| compound | functional | remark | log₁₀ of the forward rate constant kf (s⁻¹) at 200 °C | log₁₀ of the forward rate constant kf (s⁻¹) at 300 °C | log₁₀ of the forward rate constant kf (s⁻¹) at 400 °C |
|---|---|---|---|---|---|
| the reaction Mo(CH2CHCH2)Cp(CO)2* → MoCp(CO)2* + CH2CHCH2* on Mo(111) | harmonic transition-state theory on rev-vdW-DF2 | this method missed its lab check on barriers; the barrier may be far too high, as the path may not begin at the reactant's lowest pose | 0.7 | 3.2 | 4.9 |